Simulation summary

- Hf₂Zr₂O (hafnium zirconium oxide) in P3̄m1, trigonal: HSEsol average DOS within approximately ±0.2 eV of the Fermi level 0.497 states/eV per atom
- ordered Mg₀.₅Zn₀.₅Se in P4̄m2, tetragonal, under biaxial strain of +2.25% in the (001) plane: DFT-r2SCAN cell length a 4.186 Å, c 5.664 Å, crystal density 4.142 g/cm³, average nearest-neighbour interatomic distance 2.509 Å, shortest Mg–X distance (X in the first shell) 2.566 Å, maximum first-shell Mg–neighbour separation r_max 2.566 Å